rev-vdW-DF2 run on reaction of adsorbed Si2H6 with adsorbed Br to form adsorbed SiH3SiH2 and HBr on the Si-terminated (210) surface of HfSi (lattice constants b < c < a) finished: Si-H distance in the transition state (breaking bond) = 2.19 Å, H-Br distance in the transition state (forming bond) = 1.62 Å, magnitude of the transition state's imaginary frequency (rigid slab) = 595 cm-1, net Bader charge on the adsorbate in the transition state = -1.09 e, zero-point correction to the forward barrier = -0.14 eV
PBE0-D3(BJ) on r2SCAN+rVV10 geometries run on amorphous ZrO2 network, one triplet O2 molecule, at one cell's lowest site, centred 2.09 Å from the nearest atom of the undisturbed glass, closest contact O to O 2.39 Å (remark: not checked against measurements; a learned potential made the glass; bonds of the glass change; the search can miss sites where the gas takes an electron or reacts) finished: solution energy (from the free gas, negative if bound) = 1.07 eV